{"formula": "(10-11) Pt2Sn3 surface", "sg": "R-3c, rhombohedral", "case": "11.1 Å thick film", "xc": "r²SCAN", "average nearest-neighbour interatomic distance [Å]": 2.622, "slab thickness d between the centres of the outermost atoms [Å]": 9.688, "shortest interatomic distance [Å]": 2.599}